MoZnF6 [P4/mmm], ordered P4/mmm structure with 33% unlike-atom pairs / PET-OMat-S (machine-learned potential) / total energy with respect to the Fm-3m-ordered phase: 173.7 meV atom⁻¹